FePt [C2/m], (100) surface, 4.3 Å film
functional: CHGNet 0.3.0 (machine-learned potential)
surface formation energy: 0.78 J/m^2

Au1 Cd1 K1 Se2 [P1̄]
functional: DFT (PBEsol)
calculated widest DOS gap near the Fermi level EF: 1.607 eV
calculated HOMO-LUMO energy gap ΔEHL: 1.607 eV

As2 Ca3 P1 [P6̄2m], neutral As-on-P antisite, 36 atoms per supercell
functional: DFT (r2SCAN)
calculated HOMO-LUMO energy gap ΔEHL: 0.154 eV

Cs2InBr4Cl [I4mm]
functional: DFT (r2SCAN)
mean atomic volume: 40.7 Å^3/atom

Hf5 N2 Zr2 [C2/m], (010) face, 6.6 Å slab
functional: hybrid DFT (HSE06)
work function: 3.38 eV

Al1 Mo6 Ti1 [Pm3̄], Zn-for-Al substitution, 1-in-4 replacement
functional: DFT (PBEsol)
average DOS within approximately ±0.4 eV of the Fermi level: 0.639 states/eV per atom

Mo3 Nb2 [P4/mmm], neutral vacancy on the Mo sublattice (site 4 of 4), 40-site supercell, μ_Mo at the Mo-rich limit
functional: r2SCAN+rVV10
remark: doubtful: it includes the strain energy of another functional's geometry
formation energy: 3.36 eV

ordered Sn₀.₄Ge₀.₆Te [R3m], Ga-for-Ge substitution (site 1 of 3), x_Ga = 8.33%
functional: r2SCAN+rVV10
cell length a: 4.264 Å
c lattice constant: 55.14 Å
average distance from the dopant site to its 6 nearest neighbors: 3.037 Å
per-atom volume change ΔV/V0: -0.474 %

La4Ni6Pt2SiGe7 [I-42m]
functional: r2SCAN+rVV10
heat of formation: -0.81 eV per atom

Mo3Cr13 [Amm2], V substituting for Cr (site 3 of 7), 1 in 26
functional: DFT (PBEsol)
average DOS within approximately ±0.4 eV of the Fermi level: 0.806 states/eV per atom

ordered Ga₀.₁₂₅Al₀.₈₇₅Sb [Pmm2]
functional: SevenNet-l3i5 (machine-learned potential)
mean atomic volume: 30.2 Å^3/atom

Ag1 Al5 [P3m1], neutral interstitial B, 48-site supercell, μ_Al at the Al-rich limit
functional: MS1
remark: doubtful: it includes the strain energy of another functional's geometry
formation energy: 0.99 eV

Ag1 Cu1 In1 Mg1 [F4̄3m], Zn-for-In substitution, 1-in-8 replacement
functional: DFT (r2SCAN)
remark: doubtful
substitution energy: -0.12 eV

Ti2V2C3 [C2/m], (001) surface, 14.8 Å film
functional: hybrid DFT (HSE06)
calculated Eg: 0.00 eV

Pt2Pd8Bi [P-1]
functional: r2SCAN+SOC
average DOS within approximately ±0.4 eV of the Fermi level: 1.116 states/eV per atom

In2 La6 N1 O1 [Fm3̄m], neutral vacancy on the O sublattice, vs. pure elements, 40 atoms/cell
functional: OFR2
remark: doubtful: it includes the strain energy of another functional's geometry
formation energy: 6.85 eV